SrAl2Te4 (I422) was studied in WC, where its calculated smallest direct gap equals 1.535 eV.
Cs2CaCd2Se4 (C2/m) (-2% biaxial strain in the (010) plane) was studied in DFT-HSE06, where its calculated smallest direct gap equals 2.429 eV.
B4PAsSb2 (I-42m) (-1.5% biaxial strain in the (001) plane) was studied in HSE12, where its calculated smallest direct gap equals 1.637 eV.
Measurements on SnO (P4/nmm) find a smallest direct gap of 2.5 eV. SnO (Pmn21) was studied in DD-r2SCANH, where its calculated smallest direct gap equals 3.214 eV.
Al6 As5 Ga1 P2 (R3m, no. 160) was studied in LAK, where its calculated smallest direct gap equals 2.375 eV.
As2 O7 Zn2 (C2/m, no. 12) (on the lattice of Mn2As2O7) was studied in DFT-PBEsol (remark: doubtful), where its calculated smallest direct gap equals 2.103 eV.
Ca2 O1 Te1 (P4/nmm, no. 129) was studied in DD-RSH-CAM+SOC, where its calculated smallest direct gap equals 3.139 eV.
Sr2SSe (P4/mmm) (-2.25% biaxial strain in the (110) plane, other dimensions held) was studied in RS-DDH, where its calculated smallest direct gap equals 3.483 eV.
Within DD-r2SCANH, Ir1 K1 S2 (P3̄m1, no. 164) is found to have a calculated smallest direct gap of 2.550 eV.
MgCd4Hg3S8 (P3m1) was studied in DFT-HSE06, where its calculated smallest direct gap equals 1.326 eV.
Within DFT-HSE06, Ga2Al2BAs5 (R3m) is found to have a calculated smallest direct gap of 0.782 eV.
Within DFT-HSE06, YSc2Ga2N5 (I4/mmm) (on the lattice of YSc2In2N5) (remark: doubtful) is found to have a calculated smallest direct gap of 0.595 eV.
Al1 In2 Lu1 S6 (R3, no. 146) (on the lattice of Y2LuAlS6) was studied in optB88-vdW, where its calculated smallest direct gap equals 1.324 eV.
Cd1 Pb2 Sn1 Te4 (R3m, no. 160) was studied in BLYP (remark: doubtful: it relaxed to a cell whose proportions differ from the given one's by over 8%), where its calculated smallest direct gap equals 0.931 eV.
Ac1 Na2 S4 Y1 (P2/m, no. 10) was studied in DFT-HSE06, where its calculated smallest direct gap equals 3.466 eV.
MgCd3Se4 (R3m) (on the lattice of MgCd3S4) was studied in DFT (LDA), where its calculated smallest direct gap equals 1.041 eV.
Be3Cd2Zn2Te7 (R3m) was studied in DFT-HSE06, where its calculated smallest direct gap equals 2.192 eV.
Au1 Bi1 Na1 Rb1 (Ama2, no. 40) was studied in r2SCAN+D4, where its calculated smallest direct gap equals 0.991 eV.
Within DD-r2SCANH, ordered LiCl₀.₅Br₀.₅ (P4̄m2, no. 115) (at 0.5 GPa) is found to have a calculated smallest direct gap of 8.469 eV.
In the lab, SnO2 (P42/mnm) shows a band gap of 3.6 eV (tetragonal). Within DFT-r2SCAN, rutile SnO₂ (P4₂/mnm, no. 136) is found to have a calculated smallest direct gap of 1.733 eV.
Within MN12-SX, Pb3 S2 Te1 (P3̄m1, no. 164) is found to have a calculated smallest direct gap of 1.286 eV.
Ba2 Br6 Cs1 Tl1 (R3, no. 146) was studied in SOGGA11-X, where its calculated smallest direct gap equals 6.710 eV.
Within DFT-HSE06, NaBiF4 (P4/mmm) is found to have a calculated smallest direct gap of 6.535 eV.
monoclinic HfMo₂O₈ (C2/c, no. 15) (+2% biaxial strain in the (001) plane, other dimensions held) was studied in r2SCAN+SOC, where its calculated smallest direct gap equals 3.338 eV.